Ta₄Mo₂Fe₇ in R3̄m | r²SCAN | average volume per atom 14.0 Å³/atom
c-Na₃PSe₄ | r²SCAN | average volume per atom 24.3 Å³/atom